First-principles data

amorphous In-Ga-Zn oxide (In:Ga:Zn = 1:1:2), Zn atom (bonded to 4 O; 3.87 Å from the defect) at an O vacancy holding one H (charge -1; as H on metal; the missing O was bonded to 2 In and 2 Zn; nearest metals Zn at 1.6 Å, In at 1.9 Å, Zn at 2.3 Å, In at 2.8 Å and Zn at 3.5 Å) by r2SCAN (remark: not checked against measurements; a learned potential made the glass; metals trap two of the electrons, and in HSE06 such forms are almost never as stable as charge +1; without the cell's charged background, about 0.2 eV higher per unit of positive charge; with the core hole its sign may differ) -> Zn 1s binding energy shift without final-state effects, relative to the Zn average in the defect-free film -0.14 eV, initial-state chemical shift of the Zn 1s XPS binding energy from the same atom's defect-free value -0.04 eV
gaseous trifluoroiodomethane (CF3I), I atom (bonded to C), isolated molecular species by r2SCAN on r2SCAN+rVV10 geometries -> I Bader charge (ground state) 0.13 e, net Bader charge of the core-ionized iodine atom, core-hole charge included 0.66 e